| crystal | theory | net Bader charge on the adsorbate [e] | work function change on adsorption (one adsorbate per 1.19 nm²) [eV] | highest harmonic wavenumber of the adsorbate [cm-1] |
|---|---|---|---|---|
| Ir(100) with adsorbed CHC(O)CCHC | rev-vdW-DF2 | -0.74 | 0.13 | 3052 |